Computed values

rev-vdW-DF2 gives solid Rh(C6H4F3)(PMe3)(C2H4) (C6H4F3 has SMILES FC(F)(F)[c-]1cccc1) (molecular crystal, orthorhombic, Pbca, Z = 8) an average Rh-C bond distance of 2.229 Å, an average Rh-P bond distance of 2.225 Å, an intermolecular d$_{min}$(F···H) of 2.44 Å, an intermolecular d$_{min}$(C···H) of 2.78 Å, an intermolecular d$_{min}$(F···C) of 3.08 Å and an intermolecular d$_{min}$(Rh···C) of 3.96 Å.
rev-vdW-DF2 gives solid Rh(C11H18P)(CO) (C11H18P has SMILES CCP(CC)CCc1cc[cH-]c1) (molecular crystal, space group Pna21, 4 formula units per primitive cell) an average Rh-C bond distance of 2.217 Å, an average Rh-P bond distance of 2.229 Å, an intermolecular d$_{min}$(C···H) of 2.57 Å, a shortest intermolecular d(H···H) of 2.18 Å, a shortest intermolecular d(C···C) of 3.36 Å and an intermolecular d$_{min}$(Rh···C) of 4.24 Å.